Computed values

r²SCAN run on chromous fluoride (P2_1/c, no. 14) finished: largest atom-resolved magnetic moment = 3.10 μB, magnetization = 1.19 T, energetic preference for ferromagnetism over the lowest-lying alternative ordering = 1.4 meV per magnetic atom [measured: ordered moment = 3.96 μB (for Cr, 4.2 K)]
Boltzmann equation in the hybrid HSE06 run on Ga4SnO8 (C2/m, no. 12) finished: relative weight of the Wigner coherence term in κ_lat at room temperature (BTE with the HSE06 hybrid functional) = 2.73 %, lattice thermal conductivity anisotropy ratio κ_max/κ_min at room temperature (BTE, HSE06) = 2.36, smallest eigenvalue of κ_lat (HSE06, phonon BTE, T = 300 K) = 8.26 W m-1 K-1, average fractional linewidth Γ/ω at room temperature from the HSE06 phonon BTE = 1.42 %, directionally averaged HSE06 κL at room temperature = 13.17 W m-1 K-1
r2SCAN+U run on bismuth pyrotitanate (P2_12_12_1, no. 19) finished: shear modulus G = 57 GPa, E-modulus = 148 GPa
r2SCAN+rVV10 run on KAl2GeAs (P2/m, no. 10) finished: κL along the highest-κ direction at room temperature (r2SCAN, BTE) = 8.20 W m-1 K-1
r²SCAN run on Ba2YGaO5 (P2_1/c, no. 14) finished: bulk modulus B = 81 GPa
the Boltzmann equation for a metal (on r2SCAN's electron-phonon coupling, with PBEsol's spin-orbit correction) run on Ta4C3 (R3m, no. 160) finished: electron λ_mfp (300 K, r2SCAN, any SOC correction applied) = 8.1 nm, resistivity due to electron-phonon scattering at room temperature = 64.18 micro-ohm cm, r2SCAN square-wire resistivity ρ (w = 8 nm, T = 300 K, any SOC correction included) = 104.5 micro-ohm cm, Drude relaxation time at room temperature (r2SCAN, with any spin-orbit correction) = 22.6 fs, resistivity anisotropy ρ_max/ρ_min (r2SCAN, with any spin-orbit correction) = 1.43, r2SCAN electron-phonon resistivity at room temperature in the lowest-resistivity direction, including any SOC correction = 57.69 micro-ohm cm [measured: TaC0.75 (alloy, γ, Fm-3m): resistivity = 110.8 μΩ cm]
r2SCAN, from the optical spectrum run on Ge2Se3 (P-3m1, no. 164) finished: intraband plasma frequency = 4.33 eV
r²SCAN run on ZrNb3O6 (P6_322, no. 182), (0001) face finished: surface energy per unit area = 1.3 J/m^2
HSEsol run on TiV2O6 (Amm2, no. 38) (remark: without LO-TO splitting) finished: highest Γ-point phonon frequency = 864 cm⁻¹
r²SCAN run on bismuth(III) chloride (R-3c, no. 167) finished: bulk modulus B = 19 GPa
r2SCANh, of the electrons alone, at long wavelengths run on ZrWO5 (P-1, no. 2) finished: birefringence = 0.200, index of refraction = 2.199
a model fitted to full electron-phonon transport (PBEsol, on bands fitted to HSE06's, with spin-orbit coupling) run on GaAlP2 (P63mc), carriers: holes finished: peak directionally averaged thermoelectric power factor for holes, predicted by a model fit to full matrix elements = 15 μW/(cm K²)
HSE06 run on barium nickel trioxide (Pnma, no. 62) finished: total magnetic moment per atom = 0.0 μB per atom
r²SCAN run on In2Ge2O7 (Fd-3m) finished: E_form = -1.8 eV/atom
G₀W₀@r2SCAN (with r2SCAN's spin-orbit coupling added) run on Cd2SbI (I-42d, no. 122) finished: computed Eg^dir (G0W0+SOC) = 1.39 eV, smallest vertical gap minus band gap by single-shot GW including spin-orbit effects = 0.00 eV
HSE06 run on scheelite-type NaIO4 (I41/a) finished: computed minimum direct energy gap = 3.91 eV
r²SCAN run on Cr3Tc2C4 (P63/mmc), (10-12) surface, no spin finished: surface energy per unit area = 3.3 J/m^2
r²SCAN run on Co3TiO8 (Immm, no. 71) finished: total magnetic moment per atom = 0.2 μB per atom
r2SCAN, at 300 K with vibrations run on Ba2ScSbO6 (Fm-3m) finished: vibrationally corrected r²SCAN volume at room temperature = 14.05 Å³/atom
r²SCAN run on SrCdO2 (Fd-3m, no. 227) finished: ρ = 6.48 g/cm3, energy above the lowest-energy combination of other phases = 29 meV per atom, cohesive energy (E_coh) = 4.22 eV/atom
HSE06+D3 run on sodium magnesium hydride (Pnma, no. 62) finished: total magnetic moment per atom = 0.0 μB per atom
Meep, on r2SCAN run on cobalt mononitride (F-43m, no. 216) finished: extinction ratio of the wire grid at 193 nm = 11.0 dB, TM transmittance of the wire-grid polarizer at 193 nm = 23 %
r2SCAN+rVV10 run on Cs6RbNaPb8 (Pa-3, no. 205) finished: ρ = 5.53 g/cm3, energy above the lowest-energy combination of other phases = 19 meV per atom, cohesive energy (E_coh) = 2.34 eV/atom
r²SCAN run on MoAl3 (Immm) finished: largest atom-resolved magnetic moment = 0.52 μB, magnetization = 0.00 T, abs((N_↑ − N_↓)/(N_↑ + N_↓)) at EF = 0.00 %, energetic preference for ferromagnetism over the lowest-lying alternative ordering = -13 meV per magnetic atom
HSE06 run on Nb2MoSiTe6 (Pnma, no. 62) finished: computed band gap Eg = 0.9 eV
HSE06 run on BiGaSb2O8 (C2/c, no. 15), temperature: 300 finished: c-axis lattice thermal conductivity at room temperature from the Boltzmann transport equation with HSE06 = 7.89 W m-1 K-1
r²SCAN run on BaLa4O6 (C2/m, no. 12) finished: E_form = -3.3 eV/atom
r²SCAN run on FeCoGe2 (P2_1, no. 4), (201) face finished: surface energy per unit area = 1.3 J/m^2
r²SCAN run on trimagnesium dibismuthide (Ia-3, no. 206), (111) face finished: valence band maximum below the vacuum level = 4.5 eV
r²SCAN run on SbSe2 (C2/m, no. 12) finished: ion-clamped dielectric constant (r²SCAN) = 14.31
r²SCAN run on chromic sulfide (R-3c, no. 167) finished: E_form = -1.0 eV/atom [measured: Cr2S3 (phase not stated): formation enthalpy = -110 kcal/mol (298 K)]
r²SCAN run on TiGe2O6 (P-31m) finished: bulk modulus B = 249 GPa